Simulation summary

compound; symmetry; system; functional; result
BaBi₂Sc₂Se₇; R32; -; r2SCAN meta-GGA; electron effective mass 1.96 m_0
O₂Zn; Pa3̄; +1% uniaxial strain along [110]; HSE06 hybrid DFT; "threshold energy for strong absorption (10 per micrometer) 4.773 eV; R(589 nm) 8.929 %; refractive index at 589 nm 1.852; k at 589 nm 0.000; refractive index at 193 nm 2.017; k at 193 nm 0.247"
CO₂; P4₂/mnm; -; HSE06+D3; computed electronic band gap 8.3 eV
CrMo₆Ti; Cmmm; -; r2SCAN meta-GGA; "density 9.290 g/cm3; mean NN distance 2.687 Å; cell parameter a 6.240 Å; b-axis length 8.796 Å; unit-cell edge length c 4.401 Å; mean Ti-site bond distance (CN = 8) 2.706 Å"